Calculated properties

Heusler TiFe2Sn [Fm-3m, cubic]; PW91; theoretical VBM–CBM gap: 0.00 eV